Task: estimate the DFT-PBEsol result for delafossite InCuO2 in R-3m (under uniaxial strain of -1.5% in the [1-100] direction, other dimensions fixed) (remark: doubtful).
Answer: relative permittivity εr (electronic contribution, averaged over directions) 5.501 and orientationally averaged refractive index in the long-wavelength limit 2.345

Measurements on CdS (P63mc) find an electronic permittivity of 5.38 and a refractive index of 2.34 (at 1064 nm).
Q: What does DFT-PBEsol give for wurtzite CdS in P63mc (wurtzite starting geometry) (remark: doubtful)?
A: The relative permittivity εr (electronic contribution, averaged over directions) is 6.285 and the orientationally averaged refractive index in the long-wavelength limit is 2.507.

Q: What does AK13 give for rhombohedral Nb2LiKSe6 in R3 (remark: doubtful)?
A: The relative permittivity εr (electronic contribution, averaged over directions) is 8.729 and the orientationally averaged refractive index in the long-wavelength limit is 2.954.